{"formula": "(010)-oriented BiAs3Se6 surface", "sg": "P21/m, No. 11", "case": "5.7 Å film", "xc": "HSE06", "CBM depth below vacuum [eV]": 4.7}
{"formula": "In8AsP2Sb5", "sg": "Cm, No. 8", "xc": "r²SCAN", "mean bond length at the P site for 4-fold coordination [Å]": 2.625, "mean bond length at the As site for 4-fold coordination [Å]": 2.691}
{"formula": "Ti2Ru3Ni2Al3", "sg": "C2/m", "xc": "PBEsol", "calculated energy band gap [eV]": 0.0}
{"formula": "Ga6Te5Se", "sg": "Cm", "case": "sheet, 1 layer", "xc": "r²SCAN+D4", "remark": "doubtful", "VBM depth below vacuum [eV]": 5.3}
{"formula": "Al3CuCo3Ru", "sg": "P4mm, No. 99", "case": "neutral vacancy on the aluminum sublattice (next to 5 Al, 5 Co and 4 Ru), 32-atom cell", "xc": "PBEsol", "remark": "doubtful", "mean density of states in a window of roughly ±0.4 eV centred on E_F [states/eV per atom]": 0.780, "near-E_F spin polarization [%]": -30.77, "net spin magnetisation per cell [Bohr magnetons]": 10.26, "largest on-site spin moment [Bohr magnetons]": 1.714}
{"formula": "Zn3Se2Te", "sg": "P63mc", "case": "(10-10) surface, 10.6 Å film", "xc": "LDA", "remark": "doubtful: it includes the strain energy of another functional's geometry", "specific surface energy [J/m²]": 0.4}
{"formula": "Au4Ta", "sg": "C2/m, No. 12", "case": "vanadium-on-tantalum substitution, 1 in 6", "xc": "PBEsol", "mean density of states in a window of roughly ±0.4 eV centred on E_F [states/eV per atom]": 0.654, "near-E_F spin polarization [%]": 16.50, "net spin magnetisation per cell [Bohr magnetons]": 3.217, "largest on-site spin moment [Bohr magnetons]": 2.381}
{"formula": "In2Ni3PdZr2", "sg": "P-4m2, No. 115", "case": "neutral zirconium antisite on the indium site, 32-atom cell", "xc": "r²SCAN+rVV10", "mean density of states in a window of roughly ±0.4 eV centred on E_F [states/eV per atom]": 0.640}
{"formula": "Bi2SrO4", "sg": "C2/m, No. 12", "case": "sodium-on-strontium substitution, 1 in 4", "xc": "DSH", "calculated highest occupied to lowest unoccupied eigenvalue gap [eV]": 2.461, "net spin magnetisation per cell [Bohr magnetons]": 1, "largest on-site spin moment [Bohr magnetons]": 0.770}
{"formula": "Zr2RuGe2", "sg": "P4/mbm", "xc": "PET-MAD-S 1.6 (machine-learned potential)", "arithmetic mean of the Voigt and Reuss shear moduli [GPa]": 54.69, "Young's modulus E in the Hill approximation [GPa]": 146.6, "elastic stiffness c11 [GPa]": 191.6, "elastic stiffness c12 [GPa]": 160.5, "elastic stiffness c13 [GPa]": 120.3, "elastic stiffness c33 [GPa]": 196.8}
{"formula": "1T-titanium ditelluride", "sg": "P-3m1, No. 164", "xc": "PBEsol", "mean density of states in a window of roughly ±0.4 eV centred on E_F [states/eV per atom]": 0.540}
{"formula": "(110)-oriented NiZr3 surface", "sg": "Cmcm, No. 63", "case": "12.3 Å film", "xc": "HSE06", "remark": "doubtful: it includes the strain energy of another functional's geometry", "specific surface energy [J/m²]": 1.9}
{"formula": "CuCo5Ni5", "sg": "Cm, No. 8", "xc": "EAM (force field)", "incompressibility [GPa]": 176}
{"formula": "(11-20)-oriented Co2Mn2SiGe surface", "sg": "P-6m2, No. 187", "case": "6.0 Å film", "xc": "vdW-DF2", "magnetization M [μB/atom]": 1.0}
{"formula": "RuZr3O", "case": "(110)-oriented film, about 9 Å thick (on the ordered crystal's own axes), with Sn for the outermost Zr", "xc": "PBEsol", "average nearest-neighbor distance [Å]": 2.348, "out-of-plane distance between the outermost atoms [Å]": 8.630, "distance from a substituted site to the nearest host atom in the film [Å]": 2.737}
{"formula": "NiFrBr3", "sg": "P63/mmc, No. 194", "case": "neutral bromine antisite on the nickel site, 30-atom cell", "xc": "PBEsol", "remark": "doubtful", "net spin magnetisation per cell [Bohr magnetons]": 7, "largest on-site spin moment [Bohr magnetons]": 1.321}
{"formula": "MoO3-II", "sg": "P21/m", "case": "Ge substituting for Mo, 1 in 8", "xc": "LDA", "remark": "doubtful: it includes the strain energy of another functional's geometry", "substitution energy E_sub [eV]": 6.3}
{"formula": "Ti4GaAlN2", "sg": "P-6m2", "case": "(11-20) surface, 5.9 Å film", "xc": "PBEsol", "specific surface energy [J/m²]": 2.4}
{"formula": "Hf2ZnSi", "sg": "P21/m", "case": "(100) surface, 9.9 Å film", "xc": "HSE06", "remark": "doubtful: it includes the strain energy of another functional's geometry", "specific surface energy [J/m²]": 2.1}
{"formula": "(001)-oriented Al3NiY surface", "sg": "Pnma, No. 62", "case": "21.1 Å film", "xc": "r²SCAN", "mean density of states in a window of roughly ±0.2 eV centred on E_F [states/eV per atom]": 0.405}
{"formula": "ZnCuHf4", "sg": "P4/mcc, No. 124", "xc": "BEEF-vdW", "remark": "doubtful: it includes the strain energy of another functional's geometry", "formation energy [eV/atom]": -0.1}
{"formula": "(110)-oriented AuPt2 surface", "sg": "I4/mmm, No. 139", "case": "9.9 Å film", "xc": "HSE06", "calculated energy band gap [eV]": 0.0}
{"formula": "MnPbNa2Br6", "sg": "R3, No. 146", "xc": "PBEsol+DMFT", "long-time d-shell moment in the paramagnet (maximum over sites) [Bohr magnetons]": 4.870, "instantaneous d-shell moment (maximum over sites) [Bohr magnetons]": 4.883}
{"formula": "(110)-oriented AuCs5Br4 surface", "sg": "I4/mmm, No. 139", "case": "14.4 Å film", "xc": "r²SCAN", "CBM depth below vacuum [eV]": 1.5}
{"formula": "Ag2LiCsBr4", "sg": "I222, No. 23", "xc": "EV93", "average electron effective mass [m₀]": 0.53}
{"formula": "Hg3CdSe3Te", "sg": "R3m, No. 160", "case": "arsenic-on-tellurium substitution, 1 in 4", "xc": "PBEsol+D3(BJ)", "remark": "doubtful", "net spin magnetisation per cell [Bohr magnetons]": 0.005, "largest on-site spin moment [Bohr magnetons]": 0.001}
{"formula": "MoSc2MgO6", "sg": "R3, No. 146", "case": "antimony-on-magnesium substitution, 1 in 4", "xc": "r²SCAN", "net spin magnetisation per cell [Bohr magnetons]": 9, "largest on-site spin moment [Bohr magnetons]": 1.719}
{"formula": "vacancy-ordered double perovskite rubidium hexabromostannate", "sg": "Fm-3m, No. 225", "xc": "PBEsol", "remark": "doubtful", "direction-averaged optical dielectric constant": 3.646, "mean long-wavelength refractive index": 1.909}
{"formula": "(110)-oriented Zn2AgPd surface", "sg": "Fm-3m, No. 225", "case": "4.3 Å film", "xc": "r²SCAN", "WF [eV]": 4.2}
{"formula": "Na2KSbCl6", "sg": "R3, No. 146", "case": "neutral native potassium interstitial, 30-atom cell", "xc": "DSH", "calculated highest occupied to lowest unoccupied eigenvalue gap [eV]": 3.291, "net spin magnetisation per cell [Bohr magnetons]": 1, "largest on-site spin moment [Bohr magnetons]": 0.424}
{"formula": "Rh2NiGe", "sg": "Fm-3m", "case": "neutral Ge-on-Rh antisite, 32-atom cell", "xc": "r²SCAN", "mean density of states in a window of roughly ±0.4 eV centred on E_F [states/eV per atom]": 0.792, "near-E_F spin polarization [%]": -47.90, "net spin magnetisation per cell [Bohr magnetons]": 7.811, "largest on-site spin moment [Bohr magnetons]": 0.743}
{"formula": "AlAu2", "case": "(110)-oriented film, about 8 Å thick, with Ga for the outermost Al", "xc": "HSE06", "calculated energy band gap [eV]": 0.0}